Calculated properties

the gas-phase ligand exchange WH2Cp2 + Al(CH3)3 → WH(CH3)Cp2 + AlH(CH3)2; transition-state theory with Eckart tunneling on r²SCAN-D4//ωB97X-D3(BJ) (remark: not checked against measurements); log10 k_HPL at 100 °C (k in cm³/molecule/s): -36.2; log10 k_HPL at 200 °C (k in cm³/molecule/s): -31.8; log10 k_HPL at 300 °C (k in cm³/molecule/s): -29.0; log10 k_HPL at 400 °C (k in cm³/molecule/s): -26.9
the gas-phase reaction CH3CH2OH + cyclo[NHSiH2NHSiH2] → CH3CH2OSiH2NHSiH2NH2, second reactant: a molecular model of a silazane ring of two Si; surface modeled: silicon nitride; transition-state theory with Eckart tunneling on PBE0-D3(BJ)//ωB97X-D3(BJ) (remark: not checked against measurements; a structure keeps a stray imaginary mode); log10 k_HPL at 100 °C (k in cm³/molecule/s): -18.9; log10 k_HPL at 200 °C (k in cm³/molecule/s): -18.2; log10 k_HPL at 300 °C (k in cm³/molecule/s): -17.6; log10 k_HPL at 400 °C (k in cm³/molecule/s): -17.2
gas-phase reaction Hf(MeCp)2(CH3)2 + B(OH)(OSiH3)2 → Hf(OB(OSiH3)2)(MeCp)2(CH3) + CH4, second reactant: a molecular model of boron's hydroxyl; surface modeled: silica; transition-state theory with Eckart tunneling on PW6B95-D3(BJ)//ωB97X-D3(BJ) (remark: not checked against measurements); log10 k_HPL at 100 °C (k in cm³/molecule/s): -19.6; log10 k_HPL at 200 °C (k in cm³/molecule/s): -19.2; log10 k_HPL at 300 °C (k in cm³/molecule/s): -18.9; log10 k_HPL at 400 °C (k in cm³/molecule/s): -18.7
gas-phase reaction Si(OCH3)3(CH2CH2CH3) + SiH3NHSiH3 → Si(OCH3)2(N(SiH3)2)(CH2CH2CH3) + CH3OH, second reactant: a molecular model of an imide bridge; surface modeled: silicon nitride; transition-state theory with Eckart tunneling on ωB97M-V//ωB97X-D3(BJ) (remark: not checked against measurements); log10 k_HPL at 100 °C (k in cm³/molecule/s): -35.5; log10 k_HPL at 200 °C (k in cm³/molecule/s): -31.6; log10 k_HPL at 300 °C (k in cm³/molecule/s): -29.0; log10 k_HPL at 400 °C (k in cm³/molecule/s): -27.2